Simulation summary

Compound	Space group	System	Theory	Result
Pt2Pd2Te7S	Cm	short dopant–dopant distance	PBEsol	density of states within about 0.4 eV of the Fermi level 0.438 states/eV per atom; interaction energy of the pair (negative for attraction) -0.091 eV
Sr2Sc2CAs2	P-6m2	v_{Sc}⁰ defect (6-fold site), calculated in a cell of 28 atoms	r²SCAN	density of states within about 0.4 eV of the Fermi level 0.467 states/eV per atom
NbWGeSi3	Pm	Ge_{Si}⁰ defect (next to 4 Ge, 3 Nb, 1 Si and 2 W), calculated in a cell of 24 atoms	PBE	density of states within about 0.4 eV of the Fermi level 0.268 states/eV per atom
(100)-oriented PtPdGe2 surface	Pmn21	5.5 Å thick	r²SCAN	density of states within about 0.4 eV of the Fermi level 0.459 states/eV per atom